Simulation summary

- Hf3TiO8 (space group Pm), P substituting for O (site 4 of 8), 1 in 32: r2SCAN-L (remark: doubtful) theoretical largest spacing between adjacent energy levels near the Fermi level 0.977 eV
- orthorhombic Sn₂AuPd₈ (space group Immm, orthorhombic), point defect Pd_Sn×, 33-atom cell, μi = μi(pure element): r2SCAN meta-GGA formation energy E_f 2.48 eV
- orthorhombic Al₂Cu₄NiTi (space group Pmmm, orthorhombic), point defect Ge_Al (next to 2 Al, 8 Cu and 2 Ti), 25% Ge-doped, +1% (010) epitaxial strain ({100} in tetragonal indexing): LDA+SOC mean density of states in a window of roughly ±0.4 eV centred on EF 0.573 states/eV per atom
- tetragonal lithium aluminum disulfide (space group I-42d, tetragonal): AM05 formation energy -1.20 eV atom⁻¹
- monoclinic GaNb₅Sb₂ (space group C2/c, monoclinic), point defect Sb_Ga×, 32-site supercell: HSE06 hybrid DFT mean density of states in a window of roughly ±0.4 eV centred on EF 0.436 states/eV per atom
- RbAgH2Br4 (space group I222): DFT (PBEsol) conduction-band effective mass 0.35 m₀
- orthorhombic lanthanum scandium oxide, point defect Cd_Sc, substitution level 1/8: r2SCAN meta-GGA lattice parameter a 5.829 Å, lattice parameter b 8.135 Å, lattice constant c 5.686 Å, mean dopant–neighbour distance over the 6 closest atoms 2.211 Å, per-atom volume change ΔV/V0 1.188 %
- Cu2In2Te3S (space group C2): optPBE-vdW (remark: doubtful: the gap is so narrow that the bands may be crossed or inverted) theoretical energy gap 0.03 eV
- W3Mo2S10, sheet: BLYP electron affinity 3.70 eV
- tetragonal Ir₂RuW₃ (space group P4/mmm, tetragonal), (101) facet, 8.0 Å slab: HSE12s theoretical energy gap 0.00 eV
- beta-trigermanium tetranitride (space group P6₃/m, hexagonal), point defect Re_Ge, substitution level 1/18: M11 (remark: doubtful) theoretical largest spacing between adjacent energy levels near the Fermi level 7.073 eV
- hexagonal Rh₃Ta₄ (space group P6/mmm, hexagonal), point defect Oᵢ×, 28-site supercell: HSE06 hybrid DFT (remark: doubtful: the average over energy may be far from the value at the Fermi level itself, and can even change the other way) mean density of states in a window of roughly ±0.4 eV centred on EF 0.502 states/eV per atom
- SnGe4SSe4 (space group Cm), neutral Se interstitial, 30-atom cell, from the pure elements: HSE06 hybrid DFT (remark: doubtful: it includes the strain energy of another functional's geometry) formation energy E_f 1.76 eV
- rhombohedral ZrHf₂Sc₂ (space group R-3m, rhombohedral): HISS theoretical energy gap 0.00 eV
- orthorhombic Ir₂Ru₃Sc₆ (space group Immm, orthorhombic): AM05 mean density of states in a window of roughly ±0.4 eV centred on EF 0.583 states/eV per atom
- MgZn4O5 (space group Immm), (010) surface, 6.4 Å film: HISS IP 6.27 eV